First-principles data

| Crystal | Space group | Case | Functional | Remark | Result |
|---|---|---|---|---|---|
| Nb$_2$W$_2$CN$_3$ | Pm | neutral H interstitial defect, 24-atom cell | DFT-r2SCAN | - | maximum displacement of a host atom from its unrelaxed position 0.056 Å |
| InScO$_3$ (001) | C2/m | 6.6 Å film | optB88-vdW | doubtful: it includes the strain energy of another functional's geometry | γ$_{surf}$ 0.91 J m⁻² |
| CuPt-type GaAs$_{0.5}$Sb$_{0.5}$ (11$\bar{2}$0) | - | 6.3 Å film | DFT-r2SCAN | - | electron affinity 4.77 eV |
| HgGeSe$_2$ (100) | Pmn2$_1$ | 9.8 Å film | LAK | - | electron affinity 5.03 eV |
| NiAs-type vanadium monophosphide | P6$_3$/mmc | - | DFT-PBE | doubtful | ⟨v$_F$⟩ 2.473 10⁵ m/s |
| W$_3$Ag$_2$ (010) | Fmmm | 6.7 Å film | DFT-PBEsol | - | avg. NN distance r$_{NN}$ 2.692 Å; height difference between the highest and lowest nuclei in the film 4.623 Å; minimum nearest-neighbour distance 2.620 Å |
| ordered FeAl$_{0.5}$Ga$_{0.5}$F$_5$ | C2/m | - | DFT-PBE | - | maximum spin magnetic moment on a single atom 3.665 μ_B; formation energy referenced to the Immm phases of FeAlF$_5$ and FeGaF$_5$ 1.278 meV atom⁻¹ |
| ordered AlTe$_{0.5}$S$_{0.5}$ | - | 2D form | DFT-r2SCAN | - | effective mass of electrons 0.46 m0 |